{"compound": "Fe2Ir3Sn", "space_group": "Cmmm", "system": "double counting: fixed, kelvin: 600", "method": "r²SCAN+DMFT at 600 K with a fixed double counting", "share of the density of states projected onto magnetic ions at the poorer gap edge in dynamical mean-field theory (0 if there is no gap or a wide band sets it) [%]": 0.00}